First-principles data

| compound | space group | method | remark | result |
|---|---|---|---|---|
| Ba2PoTe4 | C2/m, No. 12 | r2SCAN+rVV10 | - | heat of formation -1.11 eV per atom |
| ordered Cd0.5Zn0.5Cl2 | P21/m, No. 11 | r2SCAN+rVV10 | - | net magnetization 0.00 Bohr magnetons per atom |
| Sr2NbVO6 | I4/m, No. 87 | r2SCAN+U | - | mass density 5.54 g/cm³; energy above the convex hull of competing phases -67 meV/atom |
| K2CaY2Se5 | R3m, No. 160 | HSE06 hybrid DFT | - | calculated energy band gap 1.97 eV |
| Na6OsO6 | R-3, No. 148 | r2SCAN meta-GGA | - | maximum local magnetic moment 0.90 μ_B; net magnetization 0.00 T; energy of the lowest non-ferromagnetic order relative to the ferromagnetic state -4 meV per magnetic atom |
| Tl4(SeO3)(SeO4) | Cm, No. 8 | r2SCAN+rVV10 | - | heat of formation -0.93 eV per atom |
| Li10CuO4(O2)2 | P-4, No. 81 | r2SCAN meta-GGA | - | mass density 2.59 g/cm³; energy above the convex hull of competing phases 192 meV/atom; atomization energy per atom 3.75 eV per atom |
| CoPd2Te2 | Ibam, No. 72 | r2SCAN meta-GGA | the magnetic order is undecided | maximum local magnetic moment 0.43 μ_B; net magnetization 0.00 T; absolute value of the spin polarization at E_F 0.0 %; energy of the lowest non-ferromagnetic order relative to the ferromagnetic state -3 meV per magnetic atom |
| Cs2TiCl4 | Cmcm, No. 63 | HSE06 hybrid DFT | - | heat of formation -2.01 eV per atom |
| KZnAs | P63/mmc | optB86b-vdW | - | heat of formation -0.51 eV per atom |
| ThS2O7(SO4) | C2 | r2SCAN meta-GGA | - | r2SCAN-calculated ε_inf 2.82 |
| Hg2PO3F | Ibam | r2SCAN+rVV10 | - | compression modulus 49 GPa |
| LuB3O6 | Ibam, No. 72 | GGA-PBE | - | mass density 5.15 g/cm³; atomization energy per atom 6.86 eV per atom |
| SrCo12B6 | R-3m, No. 166 | r2SCAN meta-GGA | - | mass density 7.50 g/cm³; energy above the convex hull of competing phases 22 meV/atom; atomization energy per atom 5.21 eV per atom; total DOS at the Fermi energy 0.47 per eV per atom |
| TaCoGe | F-43m, No. 216 | GGA-PBE | - | heat of formation -0.49 eV per atom |
| silver orthoborate (Ag3BO3) | R32, No. 155 | r2SCAN meta-GGA | - | mass density 6.79 g/cm³; energy above the convex hull of competing phases 58 meV/atom; atomization energy per atom 4.30 eV per atom; total DOS at the Fermi energy 0.14 per eV per atom |